Calculated properties

At the PBEsol level, NaAg3ZrSe3S (R3m) shows a static εr of 7.6.
According to PBEsol, orthorhombic Sc4AsS3 (Cmmm) has a cell volume per atom of 17.8 Å3/atom.